First-principles data

Cr₇Nb (space group C2/m, #12) | r²SCAN | average volume per atom 12 Å³ per atom
Al₃Ru₂ (space group I4/mmm, #139) | LDA | DOS within ~0.4 eV of EF 0.359 states/eV per atom
MoNb₃Ru₂ (space group P4/mmm, #123), neutral niobium on the ruthenium site, 24-atom cell, μi = μi(pure element) | rMS-RPBEl | energy of formation -0.2 eV
Cl₂Cs₂F₄Pt (space group I4/mmm, #139), rubidium substituting for cesium, 1 of 8 replaced | r²SCAN | a-axis lattice constant 7.009 Å | c-axis length 8.241 Å | mean dopant-site bond length (CN = 12) 3.291 Å | relative change in volume per atom -1.299 %
Cd₅PbS₃Te₃ (space group Cm, #8), neutral tellurium vacancy defect (next to 2 Cd and 2 Pb), 36-site supercell | HSE06 | calculated largest eigenvalue gap in the neighborhood of the Fermi level 1.207 eV | calculated ε(lowest unoccupied) − ε(highest occupied) 1.207 eV
In4Ga3N7 (space group R3m), neutral Cu interstitial, 42-atom cell | PBEsol+D3 | calculated ε(lowest unoccupied) − ε(highest occupied) 0.000 eV
In5AsSb4 (space group Cm), neutral Sb vacancy (site 1 of 2), 30-atom cell, from the pure elements | LDA (remark: doubtful: it includes the strain energy of another functional's geometry) | energy of formation 2.7 eV
Ga₃LaRh (100) surface (space group I4mm, #107), film thickness 8.6 Å | SCAN+rVV10 (remark: doubtful: it includes the strain energy of another functional's geometry) | γ_surf 1.4 J m⁻²
F₆MgO₂V₂ (space group C2, #5) | r2SCAN+rVV10 | largest single-site spin moment (m_max) 0.849 μB
SnVW (space group I4/mmm, #139) | HSE06 | calculated band gap 0.0 eV
CdO₈Sn₇ (space group P4mm, #99), lithium substituting for tin (site 1 of 7), 1 of 14 replaced | rVV10 | DOS within ~0.4 eV of EF 0.150 states/eV per atom
CoNi₃Si₇V (space group Amm2, #38), antimony substituting for silicon (site 3 of 5), 1 of 14 replaced | HSE06 | substitution energy 1.8 eV
AsLaRh₂Sb (100) surface (space group P4/nmm, #129), film thickness 4.4 Å | vdW-DF-C09 | DOS within ~0.2 eV of EF 0.554 states/eV per atom
stannite Cu₂S₄SnZn, rhodium substituting for tin, 1 of 5 replaced | GGA-PBEsol | calculated largest eigenvalue gap in the neighborhood of the Fermi level 0.257 eV | calculated ε(lowest unoccupied) − ε(highest occupied) 0.000 eV
B₄NbSr (space group Cmmm, #65) | GGA-PBEsol | average volume per atom 11 Å³ per atom
LaY2ScP4 (space group P2/m), Si substituting for P (next to 1 La, 2 Sc and 3 Y), 1 in 16 | GGA-PBEsol | DOS within ~0.4 eV of EF 0.259 states/eV per atom